Calculated properties

With r²SCAN, we obtain for WVCN (P3m1) a density of 11.18 g/cm³, a mean NN distance of 2.089 angstrom, an a of 2.948 angstrom, a c of 10.30 angstrom and an average distance from the V site to its 6 nearest neighbors of 2.093 angstrom.
Calculations on In₂GaN₃ (Amm2) with r²SCAN yield a density of 6.895 g/cm³, a mean NN distance of 2.061 angstrom, an a of 4.820 angstrom, a unit-cell edge length b of 3.613 angstrom, a c of 18.89 angstrom and a d_avg (In site to first-shell neighbours) of 2.163 angstrom.
With r²SCAN, we obtain for TlCoRhTi (F-43m) a density of 11.17 g/cm³, a mean NN distance of 2.714 angstrom, an a of 6.268 angstrom and an average distance from the Tl site to its 8 nearest neighbors of 2.714 angstrom.
Calculations on Zn₂Pb₂SrBaN₄ (Amm2) with r²SCAN yield a density of 6.925 g/cm³, a mean NN distance of 2.014 angstrom, an a of 5.727 angstrom, a unit-cell edge length b of 5.728 angstrom, a c of 12.08 angstrom and a d_avg (Pb site to first-shell neighbours) of 2.665 angstrom.
Calculations on InPd₅Co₄ (P4/mmm) with GGA-PBEsol yield a density of 10.79 g/cm³, a mean NN distance of 2.620 angstrom, an a of 2.738 angstrom, a c of 18.12 angstrom and an average distance from the Pd site to its 12 nearest neighbors of 2.682 angstrom.
With HSE, we obtain for La2Zr2Se7 (Fd-3m) a density of 5.399 g/cm³, a mean NN distance of 2.741 angstrom, an a of 13.56 angstrom and a d_avg (Se site to first-shell neighbours) of 2.734 angstrom.
Calculations on PtSi (P63/mmc) with r²SCAN yield a density of 11.70 g/cm³, a mean NN distance of 2.521 angstrom, an a of 3.717 angstrom, a c of 5.294 angstrom and an average distance from the Si site to its 6 nearest neighbors of 2.521 angstrom. In the lab, PtSi (MnP type, Pnma) shows a density of 12.394 g/cm³ (X-ray density).
With r2SCAN+D3(BJ), we obtain for Si6H14O5 (C2) (at 3 GPa) a density of 1.736 g/cm³, a mean NN distance of 1.260 angstrom and a d_avg (Si site to first-shell neighbours) of 1.482 angstrom.